Calculated properties

Formula  Symmetry  System  Theory  Remark  Result
GaAuCr4C2  P-6m2  (11-20) facet, 5.7 Å film  PBEsol  -  mean distance to the nearest neighbour 2.072 Å; distance between the film's outermost nuclei 4.359 Å; shortest distance between two atoms 1.869 Å
CaSrSi4  I-4m2  point defect Zr_Ca, 1 in 5  HSE06  -  substitution energy 0.47 eV
Sc2ZrCo3  P4/mmm  -  PBEsol+DMFT  -  largest lasting moment of a d shell in the paramagnet 0.370 μB; largest instantaneous moment of a d shell 1.468 μB; mass enhancement of the quasiparticles 1.661
ScFrSe2  P63/mmc  (11-20) facet, 10.0 Å film  HSE06  -  surface energy 0.32 J/m²
BaHfP2  R-3m  (11-20) surface, 7.8 Å film  mTASK  -  electron affinity 1.86 eV
hcp Au  -  point defect Cu_Au, 1 in 36  optB86b-vdW  doubtful  density of states within about 0.4 eV of the Fermi level 0.323 states/eV per atom
CaRh6Ge3Sb  P-6m2  Sn substituting for Ge, 1 in 9  PET-OMat-S (machine-learned potential)  -  substitution energy 0.47 eV
half-Heusler MgNiSb  F-43m  -  HSE06  -  density of states within about 0.4 eV of the Fermi level 0.366 states/eV per atom
SnCu2SSe2  Cmc21  -  HISS  -  electron effective mass 0.11 electron masses
InLaMg2Si  I4mm  (100) facet, 4.4 Å film  AM05  -  work function 2.58 eV
L12 PtFe3  -  -  PBEsol+DMFT  -  largest lasting moment of a d shell in the paramagnet 1.920 μB; largest instantaneous moment of a d shell 2.466 μB
BaCaMg  I4mm  neutral Mg vacancy, 27-atom cell, from the pure elements  PET-OMat-S (machine-learned potential)  -  formation energy 0.52 eV